DFT results

Hf<sub>3</sub>Al<sub>2</sub> (P4<sub>2</sub>/mnm, #136) by r²SCAN+rVV10 → density 10.08 g/cm³, energy above competing phases 40 meV/atom, cohesive energy 5.89 eV/atom, states at Fermi level 0.91 per eV per atom; vs measured: density 9.941 g/cm³ (X-ray)
Pt<sub>2</sub>Sn<sub>3</sub> (P6<sub>3</sub>/mmc, #194) by r²SCAN+rVV10 → density 11.63 g/cm³, energy above competing phases -8 meV/atom, cohesive energy 5.05 eV/atom, states at Fermi level 0.29 per eV per atom
Mo2NiP (I-42m) by r2SCAN → density 8.73 g/cm³, energy above competing phases 146 meV/atom, cohesive energy 5.11 eV/atom, states at Fermi level 0.77 per eV per atom
Nb<sub>2</sub>Ni<sub>3</sub>Ga (P6<sub>3</sub>/mmc, #194) by r2SCAN → density 8.95 g/cm³, energy above competing phases 22 meV/atom, cohesive energy 5.26 eV/atom, states at Fermi level 0.90 per eV per atom
AgTaF6 (Fm-3m) by r²SCAN+rVV10 → density 4.12 g/cm³, energy above competing phases 46 meV/atom, cohesive energy 5.00 eV/atom
Ti4Cu2O (Fd-3m) by r2SCAN → density 6.02 g/cm³, energy above competing phases -37 meV/atom, cohesive energy 5.17 eV/atom, states at Fermi level 0.57 per eV per atom
TaNiAs (Pnma, #62) by PBEsol → density 12.60 g/cm³, energy above competing phases 11 meV/atom, states at Fermi level 0.13 per eV per atom
BaZnP<sub>2</sub>O<sub>7</sub> (barium zinc diphosphate) (P-1, #2) by r²SCAN+rVV10 → density 4.44 g/cm³, energy above competing phases -29 meV/atom, cohesive energy 5.49 eV/atom
LaRhO<sub>3</sub> (lanthanum rhodium oxide) (Cmcm, #63) by r2SCAN → density 7.80 g/cm³, energy above competing phases 65 meV/atom, cohesive energy 5.90 eV/atom; vs measured: LaRhO3 (perovskite, Pnma): density 7.866 g/cm³ (from unit-cell volume)
Bi(N<sub>3</sub>)<sub>3</sub> (bismuth(III) azide) (P-1, #2) by r2SCAN → density 3.93 g/cm³, energy above competing phases 601 meV/atom, cohesive energy 3.95 eV/atom
Sb<sub>2</sub>Te<sub>2</sub>S (Pnma, #62) by r²SCAN+rVV10 → density 5.88 g/cm³, energy above competing phases 47 meV/atom, cohesive energy 2.86 eV/atom
Sr<sub>4</sub>Cr<sub>3</sub>O<sub>9</sub> (P3, #143) by r2SCAN → density 5.21 g/cm³, energy above competing phases 21 meV/atom, cohesive energy 5.46 eV/atom
Nb3O (R-3c) by r²SCAN+rVV10 → density 8.28 g/cm³, energy above competing phases 132 meV/atom, cohesive energy 6.79 eV/atom, states at Fermi level 0.62 per eV per atom
NaGeSbO5 (C2/c) by r2SCAN → density 4.99 g/cm³, energy above competing phases -12 meV/atom, cohesive energy 4.50 eV/atom
MnFeGa<sub>2</sub> (I4/mmm, #139) by r2SCAN → density 7.71 g/cm³, energy above competing phases 10 meV/atom, cohesive energy 3.56 eV/atom, states at Fermi level 0.52 per eV per atom
Y<sub>16</sub>Bi<sub>15</sub>MnO<sub>48</sub> (P1, #1) by r2SCAN → density 7.16 g/cm³, cohesive energy 5.54 eV/atom